1. non-crystalline InGaZnO$_4$ formed by cooling at 3 kelvin per picosecond, O atom (bonded to 3 In and 1 Ga; 2.52 Å from the defect) at an O vacancy holding one H (charge -1; as H on metal; the missing O was bonded to 2 In and 1 Ga; nearest metals Ga at 1.7 Å, In at 1.8 Å, In at 2.2 Å, Ga at 3.3 Å and Zn at 3.5 Å): r²SCAN (remark: such values missed their lab check; a learned potential made the glass; it may ionize in a larger cell; metals trap two of the electrons, and in HSE06 such forms are almost never as stable as charge +1) quadrupole coupling C_Q of ¹⁷O 4.03 MHz, field-gradient asymmetry η 0.77